formula & space group & system & functional & remark & result \\
\hline
the reactant complex of the gas-phase abstraction Ru(dmpd)2 + OH → Ru(CH3C(CH2)CHC(CH2)CH2)(dmpd) + H2O & - & doublet; dmpd: 2,4-dimethylpentadienyl & ωB97M-V//ωB97X-D3(BJ) & not checked against measurements & H(298 K) − ΣH(free reactants, 298 K) -108.8 kJ mol⁻¹ \\
HfO$_2$($\bar{1}$11) (monoclinic, hydroxylated, 2.3 terminal OH nm⁻² + 2.3 bridging OH nm⁻²) & - & intact adsorbed ZrCl4, coverage 0.76 × 10¹⁴ cm⁻² & r2SCAN on r2SCAN+rVV10 geometries & at best metastable, as a reacted form is lower; a bond of the surface opens & change in vacuum level on adsorption (after minus before) 0.76 eV \\
hydroxylated wurtzite ZnO(0001) (5.6 bridging OH/nm²) & - & S atom (in C2H5S; bonded to C, and to Zn of the surface; accepting an H bond from O) of reacted EtSH (split into C2H5S (on Zn) and H (on O)), coverage 0.92 × 10¹⁴ cm⁻² & r2SCAN+rVV10 & the slab has an unscreened polarization field; other products may be lower & bond length d(S-C) 1.83 Å; d(S–Zn_surf) 2.30 Å; H···A contact length of the accepted hydrogen bond (D = O) 2.18 Å; height along the surface normal, measured from the adsorbate-free slab's topmost heavy atom 1.0 Å \\
gas-phase reaction Cu(NEtMe) → CuH + MeN=CHMe & - & - & r2SCAN-D4//PBE0-D3(BJ) & not checked against measurements & Δ‡H at 298 K (one step) 134.3 kJ mol⁻¹ \\
the reaction SiCl2I* → SiCl2* + I* on Si-terminated TaSi2(10-12) & - & - & harmonic transition-state theory on r2SCAN+rVV10//rev-vdW-DF2 & the same calculation in rev-vdW-DF2 missed its lab check on barriers & decadic logarithm of the forward rate coefficient in s⁻¹ at 200 °C 11.8; decadic logarithm of the forward rate coefficient in s⁻¹ at 300 °C 11.9; decadic logarithm of the forward rate coefficient in s⁻¹ at 400 °C 12.0 \\
aqueous half-reaction [Sb(OH)4(H2O)2]⁺ + 2 H⁺ + 2 e⁻ ⇌ [Sb(OH)2(H2O)2]⁺ + 2 H2O & - & - & ωB97M-V/SMD//B3LYP-D4 with 12 explicit outer waters & the method's mean absolute error on like measurements is 0.19 V & standard reduction potential vs. SHE 0.64 V \\
amorphous indium zinc oxide with an atomic In:Zn ratio of 5:1 & - & In atom (bonded to 6 O; to 5 O without the defect; 2.99 Å from the defect) at interstitial H (charge -1; as a hydroxyl; nearest metals In at 2.4 Å, In at 2.6 Å, In at 2.6 Å, In at 2.9 Å and In at 3.0 Å) & LAK on r2SCAN geometries & such values missed their lab check, which had only other elements; a learned potential made the glass; it may ionize in a larger cell; metals trap two of the electrons, and in HSE06 such forms are almost never as stable as charge +1; includes a lasting rearrangement of the glass; the sign means little, as η is near 1 & ¹¹⁵In nuclear quadrupole coupling constant (C_Q) -65 MHz \\
gaseous InMe3(NCMe) & - & NCMe: acetonitrile & PBE0-D3(BJ) & - & permanent electric dipole moment 6.82 D; energy of the highest-lying occupied molecular orbital -6.25 eV; calculated HOMO-LUMO energy gap 5.54 eV; ZPE 398.7 kJ mol⁻¹; standard molar entropy at 298 K 494 J/(mol K); harmonic frequency of the strongest IR band 720 cm⁻¹ \\
OH-terminated amorphous TiO$_2$ (4.1 OH nm⁻²) & - & reaction O-[C4H12NSi]* + Hf(NMe2)4 → O-Hf(NMe2)3* + [C4H12NSi]NMe2* (Hf(NMe2)4 = tetrakis(dimethylamido)hafnium) at a full inhibitor layer of bis(dimethylamino)dimethylsilane (bound by SiMe2(NMe2)2 + H* → SiC4H12N* + C2H7N; 2.0 per nm²), less one molecule per cell,, 1.46 nm² supercell, gas pressure 10 Pa & transition-state theory on r2SCAN+rVV10 & not checked against measurements; from a constrained structure, not a true saddle; one patch of a glass that a learned potential made; the product can fall back, so it assumes a further step that takes 1 s; the true top may be higher; with estimated vibrations & log₁₀ of the net reaction rate per surface site (s⁻¹) at 150 °C, side reactions ignored -9.4; log₁₀ of the net reaction rate per surface site (s⁻¹) at 250 °C, side reactions ignored -7.1; log₁₀ of the net reaction rate per surface site (s⁻¹) at 350 °C, side reactions ignored -8.8 \\
aqueous cleavage of the Si-N bond of SiCl(OH)2-NHSiH3 (a cluster model of nitride with leftover Cl) by acid hydrolysis with H3O⁺ & - & 3 additional explicit water molecules, 1 M etchant, associative mechanism & r2SCAN-D4/SMD//B3LYP-D4 & this method missed its lab check; ωB97M-V's Si-N barriers are far below those from measured etch rates & Gibbs free energy barrier at 25 °C (largest rise from the reactants or any preceding minimum) 56.6 kJ mol⁻¹; decadic logarithm of the Eyring–Polanyi rate per bond in s⁻¹ at 25 °C with etchant at 1 mol dm⁻³ 2.9 \\
gas-phase dissociation GeMe2Br⁺ → GeMeBr + CH3⁺ & - & - & ωB97M-V//ωB97X-D3(BJ) & not checked against measurements & dissociation energy at 0 K 4.57 eV \\
the gas-phase dissociation Zr(NH2)2(NMe2)⁻ → Zr(NH2)2 + NMe2⁻ & - & - & ωB97M-V//ωB97X-D3(BJ) & not checked against measurements; a ground state's spin is unsure; spin-contaminated & dissociation energy at 0 K 3.59 eV \\
3C-SiC & F-43m & La on C's site, charge +3, La relaxed off the site, no free-carrier scattering & HSE06 (partly with r2SCAN force constants) + T-matrix and Boltzmann transport & the same calculation in r2SCAN missed its lab check on dopants that give free carriers; the defect's scattering is probably a little low; may not be converged in the phonon mesh; from a small supercell, whose images affect the defect strongly & critical defect concentration for a 10% drop in κ$_L$ at 300 K 1.3e+18 cm⁻³; critical defect concentration for a 50% drop in κ$_L$ at 300 K 2e+19 cm⁻³ \\
rearranged form of amorphous SiO2 with OH, after replacing 0.7 OH per nm² by Cl & - & reaction OH(surface) + 1/2 Cl2(g) → Cl(surface) + 1/2 O2(g) + 1/2 H2(g), 1.45 nm² cell & r2SCAN+rVV10 & not checked against measurements; one patch of a glass that a learned potential made & coverage-averaged reaction energy, 0 → this coverage 1.72 eV \\
amorphous Ta2O5 & - & reaction Ta-O + HF → Ta-F + H-O of one molecule with one Ta-O bond, at one 2.07 Å bond picked as typical, with the attacked Ta bonded to 6 O, and the leaving O to 3 Ta at angles of 106° and 106° to the bond, in the product & r2SCAN+rVV10 & a learned potential made the glass; other bonds change too; the attacked bond doesn't fully break & Bader atomic charge Q of the attacked tantalum centre 2.96 e; net Bader charge on the departing O -1.31 e; Bader charge of the fluorine from the molecule -0.78 e; transferred-H Bader charge 0.65 e \\
a-InGaZnO$_4$ & - & O atom (bonded to 2 In and 1 Ga; 3.32 Å from the defect) at interstitial H (charge +1; as a hydroxyl; nearest metals In at 2.4 Å, In at 2.6 Å, Ga at 2.9 Å, In at 3.0 Å and Ga at 3.1 Å) & r2SCAN meta-GGA & not checked against measurements; a learned potential made the glass; without the cell's charged background, about 0.2 eV higher per unit of positive charge; with the core hole its sign may differ & ΔE$_B$(O 1s, initial state) with respect to the pristine-film O average -0.29 eV; O 1s binding energy shift without final-state effects, relative to the same atom in the absence of the defect 0.04 eV \\
amorphous InGaZnO_x (In/Ga/Zn molar ratio 2/1/1) & - & interstitial H (charge +1) & r2SCAN meta-GGA & not checked against measurements; a learned potential made the glass; without the cell's charged background, about 0.2 eV higher per unit of positive charge; with the core hole its sign may differ; some sites aren't minima in HSE06; some sites include a lasting rearrangement of the glass & initial-state O 1s binding energy shift (averaged over non-hydroxyl O within 4 Å of the defect, relative to the same atoms in the defect-free structure, mean of 27 sites) 0.09 eV; initial-state O 1s BE shift (avg. over non-OH O within 4 Å of the defect vs. same atoms without it, min. of 27 sites) -0.15 eV; initial-state O 1s core-level shift (CLS) in binding energy, averaged over non-OH O within a 4 Å radius of the defect versus the same atoms in the pristine host, highest among 27 defect sites 0.19 eV \\
the gas-phase protolysis RhCl(CO)2 + N2H4 → Rh(NH2NH)(CO)2 + HCl & - & - & ωB97M-V//ωB97X-D3(BJ) & - & transmission coefficient κ (Eckart tunneling, highest TS, 100 °C) 1; transmission coefficient κ (Eckart tunneling, highest TS, 200 °C) 1; transmission coefficient κ (Eckart tunneling, highest TS, 300 °C) 1; transmission coefficient κ (Eckart tunneling, highest TS, 400 °C) 1 \\
one added water molecule (whole or as two hydroxyls) in amorphous In-Ga oxide (In:Ga = 3:1) & - & at a site beside a void where it rests at charge 0 as two hydroxyls, with O bonded to In at 2.15 Å, In at 2.24 Å, In at 2.39 Å, and O bonded to In at 2.24 Å, In at 2.27 Å, Fermi level at the conduction band minimum, against water vapour & r2SCAN meta-GGA & a learned potential made the glass; not checked against measurements, and a related check on crystals missed; without dispersion; one site in one model & E^f (q = 0) -0.98 eV \\
LuF⁺ + F + 2e⁻ channel in electron ionization of gaseous LuF$_2$ & - & - & B2GP-PLYP-D3(BJ)//ωB97X-D3(BJ) & not checked against measurements & thermochemical threshold E$_{th}$(0 K) 12.84 eV \\
*CH$_3$CH$_2$CH$_2$CH$_2$ → *CH$_3$CH$_2$CH$_2$CH + *H over Ir(111) & - & - & RPBE//rev-vdW-DF2 & - & intrinsic activation energy of the surface step, from the adsorbed reactant 0.35 eV \\
gas-phase dissociative ionization e⁻ + B(OMe) → B + OCH3⁺ (rearranged) + 2 e⁻ & - & - & ωB97M-V//ωB97X-D3(BJ) & not checked against measurements & thermochemical threshold E$_{th}$(0 K) 13.48 eV \\
amorphous InGaZnO_x (In/Ga/Zn molar ratio 2/1/2) & - & O atom (bonded to 1 In, 2 Ga and 1 Zn; 2.99 Å from the defect) at an O vacancy (charge +2; the missing O was bonded to 2 Ga and 1 Zn; nearest metals Zn at 2.1 Å, Ga at 2.3 Å, Ga at 2.8 Å, Zn at 3.1 Å and In at 3.1 Å) & r2SCAN meta-GGA & not checked against measurements; a learned potential made the glass; without the cell's charged background, about 0.2 eV higher per unit of positive charge; with the core hole its sign may differ & ΔE$_B$(O 1s, initial state) with respect to the pristine-film O average 0.89 eV; O 1s binding energy shift without final-state effects, relative to the same atom in the absence of the defect -0.01 eV \\
decomposition AlHI$_2$* → AlHI* + I* over Al-terminated γ-TiAl(110) & - & - & RPBE//rev-vdW-DF2 & - & intrinsic activation energy of the surface step, from the adsorbed reactant 0.23 eV; E$_a$,app (from the gas-phase reactant) -1.31 eV \\